Compound, System, Functional, Remark, n-type Schottky barrier for P away from the electrode relative to P toward it [eV]
short-circuited Mo(110)/Pca2_1-Hf0.5Zr0.5O2(001)/Mo(110) heterostructure, "8 cation planes thick, ordered alloy, bcc Mo strained to fit the film, single domain, polarization counted from cubic fluorite, with Ge in place of all the outermost cations at its top interface, at the bottom electrode", PBEsol with a finer k-mesh on r²SCAN+rVV10 geometries, the same calculation in r2SCAN+rVV10 missed its lab check; an interface reacted; includes any change in the interface's bonding, 0.05